V_O + F near the interface of a-Al2O3 on a-SiO2, in the amorphous Al2O3, 1.2 Å away from interface 1 | r2SCAN meta-GGA (remark: one site in one model; a nearby site is lower; a lower state of another sort isn't counted; includes a wider rearrangement of the stack; a lower structure may be missing; not checked against measurements) | F binding energy relative to interstitial F 5.1 Å into a-Al2O3, positive if bound, EF at the VBM of a-Al2O3: 1.47 eV | F binding energy relative to interstitial F 5.1 Å into a-Al2O3, positive if bound, EF at midgap of a-Al2O3: 1.78 eV